formula  system  functional  remark  result
hydroxylated monoclinic HfO$_{2}$ ($\bar{1}$11) facet with 2.3 terminal OH and 2.3 μ-OH groups per nm²  Si atom (in H3OSi; bonded to 2 H and O, and to 2 O of the surface) of the adsorbed product of the step O-SiH2(NHtBu)* + H2O → O-SiH2(OH)* + tBuNH2 (earlier: SiH2(NHtBu)2 binds at O-H and loses NHtBu as tBuNH2), coverage 0.76 per nm²  r²SCAN ΔSCF on r²SCAN+rVV10 geometries  its lab check passed, but had no case like this; the product may have lower forms  binding energy E$_{b}$ of the silicon 2p3/2 level with respect to the vacuum level of the surface without adsorbates (calibrated to one measured line) 106.72 eV
OH-terminated α-cristobalite SiO$_{2}$(101), 4.9 single SiOH/nm²  reaction O-Mn(C5H5)* + H2 → O-MnH* + CpH (co-reactant's ligand exchange; following O-H* + MnCp2 → O-Mn(C5H5)* + CpH; the grafted Mn is bonded to one O and one OH of the surface), 1.63 nm² cell  transition-state theory on rev-vdW-DF2//r²SCAN+rVV10  r2SCAN+rVV10 missed its lab check on barriers; a lower path may exist; a second program differs on some of this step's energies; the products lie above the transition state; the reference surface isn't in its lowest form; the reference surface relaxed to a lower form  log₁₀ of the rate of crossing the barrier from the gas, per free site, in s⁻¹, at p = 1 Torr and T = 100 °C -10.1; log₁₀ of the rate of crossing the barrier from the gas, per free site, in s⁻¹, at p = 1 Torr and T = 200 °C -7.2; log₁₀ of the rate of crossing the barrier from the gas, per free site, in s⁻¹, at p = 1 Torr and T = 300 °C -5.3; log₁₀ of the rate of crossing the barrier from the gas, per free site, in s⁻¹, at p = 1 Torr and T = 400 °C -4.0